{"compound": "RbMnCl₃", "space_group": "P4/mbm", "system": "uud spin arrangement", "method": "DFT (PBEsol)", "total magnetic moment per atom [μB/atom]": 0.33}
{"compound": "beta-BiFeO₃", "space_group": "Pnma", "system": "2 GPa", "expt.": "BiFeO3 (perovskite): saturation moment per atom = 0.01 μB (in a saturating field, 5 K, weak ferromagnetism of canted antiferromagnet, epitaxial film, SQUID magnetometry)", "method": "r2SCAN meta-GGA", "remark": "not the ground state", "total magnetic moment per atom [μB/atom]": 1.00}
{"compound": "MnCo₄Pt", "space_group": "P2/m", "method": "DFT (PBEsol)", "total magnetic moment per atom [μB/atom]": 1.66}
{"compound": "Mn2CoPd3", "space_group": "Cmmm", "system": "on the lattice of Mn2CoNi3", "method": "optB88-vdW", "total magnetic moment per atom [μB/atom]": 1.11}
{"compound": "PuB₁₂", "space_group": "Fm-3m", "system": "+3% uniaxial deformation along [001], cell otherwise fixed", "method": "PBEsol+SOC", "total magnetic moment per atom [μB/atom]": 0.29}
{"compound": "Ce₂PdPt₅Al₄", "space_group": "Cmmm", "method": "HSE06 hybrid DFT", "total magnetic moment per atom [μB/atom]": 0.17}
{"compound": "Ni₃CuIn₂", "space_group": "P3m1", "system": "fixed Au₃CuIn₂ cell", "method": "DFT (PBEsol)", "remark": "doubtful: a control may not isolate what it is meant to, or may not be quite as described", "total magnetic moment per atom [μB/atom]": 0.05}
{"compound": "GaVSe₄", "space_group": "P1", "method": "DFT (PBEsol)", "total magnetic moment per atom [μB/atom]": 0.04}
{"compound": "ScMnNS", "space_group": "P4/mmm", "method": "HSE06 hybrid DFT", "total magnetic moment per atom [μB/atom]": 1.21}
{"compound": "Fe₃Ir₅", "space_group": "P2/m", "method": "BEEF-vdW", "total magnetic moment per atom [μB/atom]": 0.00}
{"compound": "TiNiCo₂", "space_group": "P4/mmm", "system": "2.5 GPa", "method": "WC", "total magnetic moment per atom [μB/atom]": 0.36}
{"compound": "Co₇In", "space_group": "Fm-3m", "method": "MN15-L", "total magnetic moment per atom [μB/atom]": 1.58}
{"compound": "Fe₂In₃", "space_group": "P-3m1", "method": "HSE06 hybrid DFT", "total magnetic moment per atom [μB/atom]": 1.02}
{"compound": "UCu2As2", "space_group": "P-3m1", "method": "MS-B86bl", "total magnetic moment per atom [μB/atom]": 0.40}
{"compound": "Mn", "space_group": "Im-3m", "system": "10 GPa", "method": "MS1", "remark": "doubtful", "total magnetic moment per atom [μB/atom]": 0.00}
{"compound": "Ir4Co4Si3Ge", "space_group": "Pm", "method": "HSE06 hybrid DFT", "total magnetic moment per atom [μB/atom]": 0.51}
{"compound": "Tm₃PbB", "space_group": "Pm-3m", "method": "HSE06 hybrid DFT", "total magnetic moment per atom [μB/atom]": 1.21}
{"compound": "BaCu₃O₄", "space_group": "Cmmm", "method": "r2SCAN meta-GGA", "remark": "doubtful", "total magnetic moment per atom [μB/atom]": 0.12}
{"compound": "CoNi2Ag3Al6", "space_group": "Pm", "method": "HSE06 hybrid DFT", "total magnetic moment per atom [μB/atom]": 0.10}
{"compound": "CoCu₅", "space_group": "C2/m", "system": "fixed CoNi₅ cell", "method": "r²SCAN+SOC", "total magnetic moment per atom [μB/atom]": 0.28}
{"compound": "ErRu2GeC", "space_group": "Cmcm", "method": "r2SCAN meta-GGA", "total magnetic moment per atom [μB/atom]": 0.56}
{"compound": "CoPdAu₂In", "space_group": "P3m1", "method": "AM05", "total magnetic moment per atom [μB/atom]": 0.00}
{"compound": "NbCo₂", "space_group": "P6₃/mmc", "system": "ε_biax = -4.5% in the (10-10) plane, all other strains zero", "method": "r2SCAN meta-GGA", "remark": "doubtful", "total magnetic moment per atom [μB/atom]": 0.85}
{"compound": "Ti₃Au₂In", "space_group": "P4/mmm", "system": "16 GPa", "method": "HSE06 hybrid DFT", "remark": "doubtful", "total magnetic moment per atom [μB/atom]": 0.44}
{"compound": "ordered Hf₀.₅Zr₀.₅Fe₂", "space_group": "P-3m1", "method": "SCAN+rVV10", "total magnetic moment per atom [μB/atom]": 1.24}
{"compound": "CuV₂O₆", "space_group": "P-1", "system": "-2.4% equibiaxial strain in (001)", "method": "mBJ", "total magnetic moment per atom [μB/atom]": 0.11}
{"compound": "CePd₂Al₃In₅", "space_group": "Cm", "system": "+1.5% equibiaxial strain in (100)", "method": "DFT (PBEsol)", "total magnetic moment per atom [μB/atom]": 0.09}
{"compound": "BaYMn₄P₄", "space_group": "P4/mmm", "system": "1.5 GPa", "method": "DFT (PBEsol)", "total magnetic moment per atom [μB/atom]": 0.53}
{"compound": "Cr₂Pt₃", "space_group": "I4/mmm", "method": "DFT (PBEsol)", "remark": "doubtful", "total magnetic moment per atom [μB/atom]": 0.15}
{"compound": "AuCuFe₂O₄", "space_group": "P-6m2", "system": "ε_biax = +2.4% in the (0001) plane, all other strains zero", "method": "DFT-LDA", "total magnetic moment per atom [μB/atom]": 1.02}
{"compound": "Y₆FeAs₂", "space_group": "P-62m", "method": "HSE06 hybrid DFT", "total magnetic moment per atom [μB/atom]": 0.09}
{"compound": "HfTiF6", "space_group": "Fm-3m", "method": "r2SCAN meta-GGA", "total magnetic moment per atom [μB/atom]": 0.25}